MACE-MPA-0+D3(BJ) (machine-learned potential) predicts that orthorhombic GaAlSe3 (Cmc2_1, no. 36) has a formation energy of -0.73 eV per atom.
DFT (LDA) gives rhombohedral Ga2Al3P2N3 (R3m, no. 160) (remark: doubtful: it includes the strain energy of another functional's geometry) a formation energy of -0.68 eV per atom.
PET-OMat-S (machine-learned potential) predicts that cubic Zn2Si (Fm-3m, no. 225) has a formation energy of 0.11 eV per atom.
MACE-MPA-0 (machine-learned potential) gives L12 Pd3Ag a formation energy of -0.03 eV per atom.
hybrid DFT (HSE06) predicts that Mg4HfAg (P4/mmm) (remark: doubtful: it includes the strain energy of another functional's geometry) has a formation energy of -0.01 eV per atom.
PET-OMat-S (machine-learned potential) predicts that BaLaI5 (C2/c) has a formation energy of -1.76 eV per atom.
DFT-PBEsol gives trigonal Mg3HgO4 (P3m1, no. 156) a formation energy of -2.05 eV per atom.
WC gives hexagonal Ca2Zn2SiGa (P-6m2, no. 187) (remark: doubtful: it includes the strain energy of another functional's geometry) a formation energy of -0.42 eV per atom.